Compound, Functional, Undoped conductivity σ along lattice vector a divided by scattering time τ at 900 K [×10¹⁸ per Ω m s], Intrinsic c-axis conductivity normalised by the relaxation time τ at 900 K [×10¹⁸ per Ω m s]
3R-WSe₂, HSE06+SOC, 0.0025, 0.0017